Simulation summary

| Formula | Space group | Method | Calculated least direct gap [eV] |
|---|---|---|---|
| K2ZnCl4 | Pnma | HSE | 5.96 |